Simulation summary

[LAK on r2SCAN geometries] a-InGaZnO (In:Ga:Zn = 5:1:3), In atom (bonded to 5 O; 3.95 Å from the defect) at interstitial H (charge -1; as a hydroxyl; nearest metals In at 2.5 Å, In at 2.6 Å, In at 2.6 Å, In at 2.7 Å and Zn at 3.4 Å) (remark: such values missed their lab check, which had only other elements; a learned potential made the glass; it may ionize in a larger cell; metals trap two of the electrons, and in HSE06 such forms are almost never as stable as charge +1; includes a lasting rearrangement of the glass; the sign means little, as η is near 1): ¹¹⁵In quadrupolar coupling constant C_Q = 238 MHz